DFT results

crystal, space group, method, result
Cd3GeN, "Pm-3m, no. 221", LDA (VWN), calculated bandgap 0.00 eV
Mg2GaSi, "Amm2, no. 38", HSE, cell volume per atom 19.4 Å^3/atom